DFT results

| crystal | space group | case | functional | result |
|---|---|---|---|---|
| tetragonal intermetallic FeRu<sub>3</sub>PtNi<sub>3</sub> | No. 115 | - | PET-OMat-S (machine-learned potential) | wavenumber of the lowest-lying optical phonon at the Brillouin zone centre (negative if imaginary) 115.9 1/cm |
| rhombohedral sodium bismuth sulfide NaBiS<sub>2</sub> | No. 166 | (0001) in-plane biaxial strain of -1.5% | DFT (PBE) | wavenumber of the lowest-lying optical phonon at the Brillouin zone centre (negative if imaginary) 88.48 1/cm |
| α-CaH<sub>2</sub> | - | - | DFT (PBE) | wavenumber of the lowest-lying optical phonon at the Brillouin zone centre (negative if imaginary) 118.3 1/cm; average electronic part of the relative permittivity 4.452; direction-averaged n(0) 2.110 |
| ScInN2 | P4/mmm | -0.5% uniaxial strain along [110] | PET-MAD-S 1.6 (machine-learned potential) | wavenumber of the lowest-lying optical phonon at the Brillouin zone centre (negative if imaginary) 167.7 1/cm |
| InBAs2 | P-4m2 | +4.5% biaxial strain in the (001) plane, other dimensions held | DFT (PBE) | wavenumber of the lowest-lying optical phonon at the Brillouin zone centre (negative if imaginary) 82.41 1/cm |
| monoclinic Pb<sub>4</sub>S<sub>2</sub>TeSe | No. 6 | - | DFT-LDA | wavenumber of the lowest-lying optical phonon at the Brillouin zone centre (negative if imaginary) 21.41 1/cm |
| tetragonal intermetallic ThPb<sub>2</sub> | No. 129 | - | PET-OMat-S (machine-learned potential) | wavenumber of the lowest-lying optical phonon at the Brillouin zone centre (negative if imaginary) 34.22 1/cm |
| trigonal Zn<sub>3</sub>SeTe<sub>2</sub> | No. 156 | - | PET-MAD-S 1.6 (machine-learned potential) | wavenumber of the lowest-lying optical phonon at the Brillouin zone centre (negative if imaginary) 43.15 1/cm |